First-principles data

| crystal | space group | method | plasma frequency [eV] | rms Fermi velocity [×10⁵ m/s] | resistivity times mean free path [×10⁻¹⁶ Ω m²] | lowest plasma frequency [eV] | highest plasma frequency [eV] | resistivity times mean free path along best axis [×10⁻¹⁶ Ω m²] |
|---|---|---|---|---|---|---|---|---|
| Y2ScAgC | #123 | DFT-r2SCAN | 2.73 | 3.10 | 22.5 | 2.39 | 3.31 | 16.9 |
| TaCuZnGa | #47 | DFT-r2SCAN | 4.65 | 6.16 | 15.3 | 4.08 | 4.99 | 12.8 |